Computed values

intermetallic Mo4Pt5Pd (#123) / PBEsol / lowest zone-center optical phonon frequency (negative if imaginary): 45.08 cm⁻¹
ZnCuSi2O6 (#146) / MACE-MPA-0 (machine-learned potential) / lowest zone-center optical phonon frequency (negative if imaginary): 113.3 cm⁻¹
CsKCa2As2 (P4mm) / PET-OMat-S (machine-learned potential) / lowest zone-center optical phonon frequency (negative if imaginary): 43.60 cm⁻¹
neptunyl fluoride (#166), +2% axial strain in the [11-20] direction / rVV10 / lowest zone-center optical phonon frequency (negative if imaginary): 86.00 cm⁻¹
willemite-II silicon nitride, under biaxial strain of +0.5% in the (001) plane / PBEsol / lowest zone-center optical phonon frequency (negative if imaginary): 271.5 cm⁻¹ / one-third of the trace of the high-frequency dielectric tensor: 4.742 / static refractive index n(0) averaged over directions: 2.178 / birefringence n_∥ − n_⊥ relative to the optic axis: -0.004; vs lab value: unstrained Si3N4 (amorphous): electronic permittivity 4.2, refractive index 2.05 (298 K)
intermetallic Ta4Os (#87) / PET-OMat-S (machine-learned potential) / lowest zone-center optical phonon frequency (negative if imaginary): 118.6 cm⁻¹
sodium lead hafnium selenide Na2PbHfSe4 (#10) / PET-OMat-S (machine-learned potential) / lowest zone-center optical phonon frequency (negative if imaginary): 33.42 cm⁻¹
sodium uranium oxide NaUO4 (#166), under biaxial strain of +2.4% in the (0001) plane / PBEsol / lowest zone-center optical phonon frequency (negative if imaginary): 112.8 cm⁻¹